Formula	Symmetry	Case	Functional	Remark	Result	measured
NbRuO4	Cmmm, No. 65	N_O center (next to 2 Nb and 1 Ru), sublattice concentration 1/16	GGA-PBEsol	-	substitution energy 2.7 eV	-
fcc cadmium (111)	-	17.7 Å thick	GGA-PBE	-	work function 3.9 eV	Cd (P63/mmc): work function 4.1 eV (value at 0 K)
Zn3Cd3TeS2Se3 (10-10)	P31m, No. 157	12.6 Å thick	PET-OMAD-S (machine-learned potential)	-	surface energy 0.3 J/m²	-
NiPtV (110)	Imm2, No. 44	10.8 Å thick	GGA-PBE	-	mean distance to the nearest neighbour 2.532 Å; distance between the film's outermost nuclei 8.637 Å; shortest distance between two atoms 2.476 Å	-
Nb2Ti3N5 (110)	I4/mmm, No. 139	8.6 Å thick	PET-OMAD-S (machine-learned potential)	-	surface energy 1.1 J/m²	-
Nb3Ti7Si6	P-62m, No. 189	Hf_Ti center (15-fold site), sublattice concentration 1/14	WC	-	density of states within about 0.4 eV of the Fermi level 0.802 states/eV per atom	-
ordered ZnSe0.2Te0.8	R3m, No. 160	-	Stillinger-Weber (force field)	-	volume 27 Å³ per atom	-
Ga2In2Se3Te	P3m1, No. 156	-	DFT-LDA	doubtful: it includes the strain energy of another functional's geometry	formation energy -0.4 eV per atom	-